Calculated properties

CoNiPdPt (I-4m2) by r²SCAN with spin–orbit coupling → magnetic anisotropy energy density -4.82 MJ/m³, anisotropy energy E_ani -0.80 meV per magnetic atom
zinc vanadium telluride ZnV2Te4 (I41/amd, tetragonal) by r²SCAN with spin–orbit coupling → magnetic anisotropy energy density -2.77 MJ/m³, anisotropy energy E_ani -1.6 meV per magnetic atom
TiVMoMn intermetallic (P4mm, tetragonal) by r²SCAN with spin–orbit coupling → magnetic anisotropy energy density 0.40 MJ/m³, anisotropy energy E_ani 0.073 meV per magnetic atom
VAu6Zn intermetallic (P4/mmm, tetragonal) by r²SCAN with spin–orbit coupling → magnetic anisotropy energy density 0.23 MJ/m³, anisotropy energy E_ani 0.19 meV per magnetic atom
MgNiRh4In2 intermetallic (P4/mmm, tetragonal) by r²SCAN with spin–orbit coupling → magnetic anisotropy energy density -0.030 MJ/m³, anisotropy energy E_ani -0.023 meV per magnetic atom
Ni2Pt3Ag (P-3m1) by r²SCAN with spin–orbit coupling → magnetic anisotropy energy density 2.11 MJ/m³, anisotropy energy E_ani 0.57 meV per magnetic atom, anisotropy field Ba 16 T, dimensionless magnetic hardness (κ) 4.85, theoretical maximum energy product 22 kJ/m³
manganese palladium antimonide MnPd4Sb (C2/m, monoclinic) by r²SCAN with spin–orbit coupling → magnetic anisotropy energy density 0.038 MJ/m³, anisotropy energy E_ani 0.023 meV per magnetic atom
Zr2TiSn intermetallic (P4/mmm, tetragonal) by r²SCAN with spin–orbit coupling → magnetic anisotropy energy density -0.093 MJ/m³, anisotropy energy E_ani -0.050 meV per magnetic atom